First-principles data

- PdPb2 (I4/mcm): DFT-PBE D(E) averaged from about 0.2 eV below to about 0.2 eV above EF 0.517 states/eV per atom
- Sn2Si3C4Ge (P3m1), (11-20) surface, 5.2 Å film: DFT-PBE D(E) averaged from about 0.2 eV below to about 0.2 eV above EF 0.282 states/eV per atom
- Ti3CN2 (P-3m1), (10-10) surface, 10.4 Å film: revPBE D(E) averaged from about 0.2 eV below to about 0.2 eV above EF 0.381 states/eV per atom
- B2 CoAl (Pm-3m), (110) surface, 12.0 Å film: DFT-PBE D(E) averaged from about 0.2 eV below to about 0.2 eV above EF 0.501 states/eV per atom
- CaN2 (I4/mmm), (100) surface, 5.4 Å film: PBE+D3 D(E) averaged from about 0.2 eV below to about 0.2 eV above EF 0.648 states/eV per atom
- CsCl-type RhIn (Pm-3m): SCAN D(E) averaged from about 0.2 eV below to about 0.2 eV above EF 0.512 states/eV per atom, mean carrier speed at the Fermi energy 3.968 10⁵ m/s
- L12 Ni3Pt(111) surface (Pm-3m), 8.3 Å film: DFT-PBEsol D(E) averaged from about 0.2 eV below to about 0.2 eV above EF 1.661 states/eV per atom, spin polarization near EF -68.54 %, maximum local spin moment 0.736 μ_B
- AgInBi (Imm2), (100) surface, 4.8 Å film: DFT-r2SCAN D(E) averaged from about 0.2 eV below to about 0.2 eV above EF 0.298 states/eV per atom
- TaSe2 (P63/mmc), 2D sheet, 2 layers: optB86b-vdW D(E) averaged from about 0.2 eV below to about 0.2 eV above EF 0.801 states/eV per atom
- CaGa2, thin film exposing the (10-10) face, about 8 Å thick, with In for the outermost Ga: PBEsol+D3(BJ) (remark: doubtful) D(E) averaged from about 0.2 eV below to about 0.2 eV above EF 0.542 states/eV per atom
- HfNbC2 (P4/mmm), (110) surface, 6.8 Å film: DFT (LDA) D(E) averaged from about 0.2 eV below to about 0.2 eV above EF 0.272 states/eV per atom
- PtPdGeSi (Pmc21): vdW-DF-C09 D(E) averaged from about 0.2 eV below to about 0.2 eV above EF 0.240 states/eV per atom
- SnGe (P-3m1): r2SCAN+D3(BJ) D(E) averaged from about 0.2 eV below to about 0.2 eV above EF 0.191 states/eV per atom
- Sb, thin film exposing the (10-11) face, about 11 Å thick: DFT-PBE (remark: doubtful: a label or description may not fit the structure that was computed) D(E) averaged from about 0.2 eV below to about 0.2 eV above EF 0.148 states/eV per atom
- MoPAs(010) surface (Cmc21), 11.6 Å film: DFT-r2SCAN D(E) averaged from about 0.2 eV below to about 0.2 eV above EF 0.297 states/eV per atom
- CuZnS2(11-20) surface (P3m1), 7.3 Å film: DFT-PBE D(E) averaged from about 0.2 eV below to about 0.2 eV above EF 0.563 states/eV per atom
- L11 NiCu (R-3m): BLYP D(E) averaged from about 0.2 eV below to about 0.2 eV above EF 0.872 states/eV per atom, mean carrier speed at the Fermi energy 3.465 10⁵ m/s, maximum local spin moment 0.000 μ_B
- β-SrSi2(110) surface, 10.9 Å film: PBEsol+D3(BJ) D(E) averaged from about 0.2 eV below to about 0.2 eV above EF 0.399 states/eV per atom
- Mn3Ir (P63/mmc): DFT-PBEsol D(E) averaged from about 0.2 eV below to about 0.2 eV above EF 1.108 states/eV per atom
- RuPt4 (Immm): DFT-PBE D(E) averaged from about 0.2 eV below to about 0.2 eV above EF 1.289 states/eV per atom
- PdNiBi2(10-10) surface (P-3m1), 7.4 Å film: DFT-PBE D(E) averaged from about 0.2 eV below to about 0.2 eV above EF 0.863 states/eV per atom
- B2 PdAl(110) surface (Pm-3m), 10.9 Å film: LDA (VWN) D(E) averaged from about 0.2 eV below to about 0.2 eV above EF 0.363 states/eV per atom
- rock-salt AlAs (Fm-3m): DFT-r2SCAN D(E) averaged from about 0.2 eV below to about 0.2 eV above EF 0.349 states/eV per atom, mean carrier speed at the Fermi energy 7.430 10⁵ m/s
- SnCdTe2 (R-3m): LDA (VWN) D(E) averaged from about 0.2 eV below to about 0.2 eV above EF 0.284 states/eV per atom, mean carrier speed at the Fermi energy 6.917 10⁵ m/s